First-principles data

an O vacancy near the interface of Al2O3 on In-terminated InP(001), 5.8 Å into the amorphous Al2O3 from interface 1, the upper cation-terminated (001) face of InP against Al2O3, at a site bonded to 3 Al
functional: r2SCAN
remark: one site in one model; one charge is only metastable; the same calculation in HSE06 missed its lab check
ε(+1/0) − E$_{VBM}$, InP: 1.73 eV